When monoclinic Ti5In2 in C2/m, monoclinic is calculated with DFT-r2SCAN, the magnetization M is 0.00 Bohr magnetons per atom.

We ran r²SCAN+U on monoclinic Li4MnPdO6 in C2, monoclinic and found that its mean combined spin moment of each Mn atom and the polarization it induces is 3 μB.